DFT results

We ran r2SCAN+U on Li2MnSi2O6 in No. 43 and found that its modulus of elasticity in shear is 37 GPa and its tensile modulus is 95 GPa.
We ran r2SCAN on Y2ZnSi3 in No. 70 and found that its modulus of elasticity in shear is 65.7 GPa and its tensile modulus is 161 GPa.
When Sr2FeAl3O8 in No. 4 is calculated with r2SCAN, the modulus of elasticity in shear is 43 GPa and the tensile modulus is 108 GPa.
We ran r2SCAN+U on NiGeO3 in No. 148 and found that its modulus of elasticity in shear is 106 GPa and its tensile modulus is 273 GPa.
When CdAs2 in No. 98 is calculated with r2SCAN, the modulus of elasticity in shear is 22 GPa and the tensile modulus is 56 GPa.
We ran r2SCAN on pyrite-type RuS2 and found that its modulus of elasticity in shear is 132 GPa and its tensile modulus is 319 GPa.
When Sr2TeF2 in I4/mmm is calculated with r2SCAN, the modulus of elasticity in shear is 27 GPa and the tensile modulus is 68 GPa.
We ran PBEsol on NaPt6Ge4 in P-6m2 and found that its modulus of elasticity in shear is 39 GPa and its tensile modulus is 108 GPa.
We ran r2SCAN on Ti3ON in No. 12 and found that its modulus of elasticity in shear is 95 GPa and its tensile modulus is 248 GPa.
We ran r2SCAN on Li2Mg3Cl8 in R-3m and found that its modulus of elasticity in shear is 13 GPa and its tensile modulus is 33 GPa.
When magnetoplumbite-type SrGa3Cr9O19 is calculated with r2SCAN+U, the modulus of elasticity in shear is 98 GPa and the tensile modulus is 252 GPa.
We ran r2SCAN on Nb2V3Si in No. 194 and found that its modulus of elasticity in shear is 78 GPa and its tensile modulus is 207 GPa.
When MnSnF4 in P-1 is calculated with r2SCAN+U, the modulus of elasticity in shear is 24 GPa and the tensile modulus is 55 GPa.
When Ni3Cu in I4/mmm is calculated with r2SCAN, the modulus of elasticity in shear is 88 GPa and the tensile modulus is 232 GPa.
When Gd2CuO4 in No. 139 is calculated with r2SCAN, the modulus of elasticity in shear is 69 GPa and the tensile modulus is 181 GPa.
We ran r2SCAN on MgSnN2 in No. 26 and found that its modulus of elasticity in shear is 67 GPa and its tensile modulus is 173 GPa.
When half-Heusler YPdSb in No. 216 is calculated with r2SCAN, the modulus of elasticity in shear is 48 GPa and the tensile modulus is 123 GPa.
We ran r2SCAN on HfPtGa in No. 190 and found that its modulus of elasticity in shear is 87.7 GPa and its tensile modulus is 226 GPa.
We ran r2SCAN on Mg2Mn3O7 in No. 2 and found that its modulus of elasticity in shear is 60 GPa and its tensile modulus is 158 GPa.
When Ti2NbZn in No. 123 is calculated with r2SCAN, the modulus of elasticity in shear is 42 GPa and the tensile modulus is 111 GPa.
We ran r2SCAN+rVV10 on Ruddlesden-Popper Sr2TiO4 in No. 139 and found that its modulus of elasticity in shear is 84 GPa and its tensile modulus is 212 GPa.
When Cu4NiSe4 in No. 121 is calculated with r2SCAN, the modulus of elasticity in shear is 23 GPa and the tensile modulus is 61 GPa.
We ran r2SCAN on Mn5Ga2B2 in Cmce and found that its modulus of elasticity in shear is 78 GPa and its tensile modulus is 193 GPa.
When Li2Mo3S4 in No. 1 is calculated with r2SCAN+rVV10, the modulus of elasticity in shear is 38 GPa and the tensile modulus is 98 GPa.